First-principles data

Calculations on CaScNi2Al4 (space group Amm2) with HSE06 hybrid DFT yield a calculated bandgap energy of 0.00 eV.

Calculations on Mg3Sb2 (space group P-3m1) (+1.5% uniaxial strain along [0001]) with r2SCAN meta-GGA yield a calculated bandgap energy of 0.63 eV. When unstrained Mg3Sb2 (hexagonal, P-3m1) is measured, the band gap is 0.82 eV.

With RS-DDH, we obtain for GaNaO2 (space group No. 122) (ε_biax = -3% in the (100) plane, all other strains zero) a calculated bandgap energy of 6.16 eV.

With TASK, we obtain for InAlGaAs2P (space group Cm) a calculated bandgap energy of 1.46 eV.

Calculations on ZnCsAs (space group No. 12) (under 4 GPa) with r²SCAN0 yield a calculated bandgap energy of 2.58 eV.

With r²SCAN+rVV10, we obtain for ZrGe2 (space group No. 70) a calculated bandgap energy of 0.00 eV. In experiments on ZrGe2 (oC12 (ZrSi2), Cmcm), the band gap is 0 eV (a metal, no gap).

Calculations on antiperovskite PbSr3O (space group No. 221) (under biaxial strain of +1% in the (110) plane) with HISS+SOC (remark: doubtful: the gap is so narrow that the bands may be crossed or inverted) yield a calculated bandgap energy of 0.10 eV.

With DFT (PBEsol), we obtain for Pd2ZrCeSb2 (space group No. 12) (+3% [11-20] uniaxial strain, lateral dimensions fixed) a calculated bandgap energy of 0.00 eV.